With a search for surface states (r²SCAN+rVV10), we obtain for TeSe₃O (#1) (remark: a learned potential puts a cut that couldn't be used 0.14 J/m² lower) a theoretical extension of empty surface states into the gap from the conduction band edge of 0.22 eV, a theoretical extent of occupied surface states into the band gap of 0.36 eV and a theoretical total extent of surface states into the band gap of 0.58 eV.